DFT results

LDA gives Pt_Te (q = 0) in orthorhombic SnPtTe in Pca21, No. 29 (24-atom simulation cell, with respect to the elemental phases) (remark: doubtful: it includes the strain energy of another functional's geometry) a defect formation energy of 2.30 eV.